1. potassium hexafluorovanadate(V) [P-31c]: r2SCAN formation energy per atom -3.07 eV atom⁻¹
2. NaKB2S4 [P-1]: r²SCAN+rVV10 formation energy per atom -0.90 eV atom⁻¹
3. LiNa2PS4 [I-4]: HSE06 formation energy per atom -1.00 eV atom⁻¹
4. molybdenum manganese boride MoMnB2 [I41md], spin-unpolarized: r2SCAN formation energy per atom -0.28 eV atom⁻¹
5. thallium copper gold oxide TlCuAuO4 [C2/c]: r2SCAN formation energy per atom -0.59 eV atom⁻¹
6. Y6CoI11 [P-1]: r²SCAN+U+rVV10 formation energy per atom -1.31 eV atom⁻¹
7. PaSe2Br [P21/m]: optB86b-vdW formation energy per atom -1.36 eV atom⁻¹
8. bismuth manganese vanadium oxide BiMnVO5 [P-1]: r²SCAN+rVV10 formation energy per atom -2.14 eV atom⁻¹
9. CsLuO2 [R-3m]: r²SCAN+rVV10 formation energy per atom -2.95 eV atom⁻¹
10. RbCr2H5S [Amm2]: r2SCAN formation energy per atom -0.26 eV atom⁻¹
11. calcium magnesium zinc phosphide CaMg4ZnP4 [P3m1]: r²SCAN+rVV10 formation energy per atom -0.89 eV atom⁻¹
12. CsAuHg intermetallic [Cmcm]: r2SCAN formation energy per atom -0.25 eV atom⁻¹